Calculated properties

| formula | symmetry | system | method | remark | result |
|---|---|---|---|---|---|
| Sr$_{2}$Bi$_{2}$O$_{2}$S$_{3}$ | C2/m, monoclinic | - | PBEsol+D3(BJ) | - | average electron effective mass 0.38 mₑ |
| MgAgZn$_{4}$Al$_{6}$ | C2/m, monoclinic | - | DFT (r2SCAN) | - | cell volume per atom 16.1 Å3/atom |
| NaInSe2 | I-42d | - | DFT (PBEsol) | without LO-TO splitting | highest phonon wavenumber at q = 0 (without LO–TO splitting) 216 cm⁻¹ |
| In$_{2}$Se | Cmcm, orthorhombic | at the lattice parameters of In$_{2}$Te | hybrid DFT (HSE06) | - | calculated energy band gap 0.00 eV |
| ScAlN2 | P3m1 | -2.25% uniaxial strain along [11-20], other dimensions held | WC | - | calculated lowest direct band-gap energy E$_{dir}$ 3.056 eV |
| MoS$_{3}$ | Pbcn, orthorhombic | - | DFT (r2SCAN) | doubtful | cell volume per atom 24.9 Å3/atom |
| Zn2PbO4 | Cmmm | - | hybrid DFT (HSE06) | - | theoretical density 7.575 g/cc; mean NN distance 1.982 angstrom; lattice parameter a 5.889 angstrom; b-axis length 8.959 angstrom; c 3.340 angstrom; average nearest-neighbor distance at the 6-coordinate Pb site 2.186 angstrom |
| Ti$_{2}$AlRh | P4/mmm, tetragonal | - | MACE-MPA-0 (machine-learned potential) | doubtful: it relaxed to a cell whose proportions differ from the given one's by over 8% | cell volume per atom 15.3 Å3/atom |
| Zr$_{2}$Mo$_{3}$Ir | R$\bar{3}$m, rhombohedral | sheared by +4.5% between the [11$\bar{2}$0] and [1$\bar{1}$00] axes | DFT (r2SCAN) | - | mean NN distance 2.732 angstrom; shortest Zr–neighbor distance in the first coordination shell 2.988 angstrom; longest Zr–neighbour distance in the first coordination sphere 3.447 angstrom |
| CuPdP | F$\bar{4}$3m, cubic | - | RPA@r²SCAN | - | formation energy per atom -0.16 eV/atom |
| Hg$_{2}$Zn$_{4}$SeTe$_{5}$ | P3m1, trigonal | - | PET-OMAD-S (machine-learned potential) | - | formation energy per atom -0.32 eV/atom |
| CdZn$_{3}$Se$_{4}$ | P3m1, trigonal | - | DFT (PBEsol) | without LO-TO splitting | highest phonon wavenumber at q = 0 (without LO–TO splitting) 234 cm⁻¹ |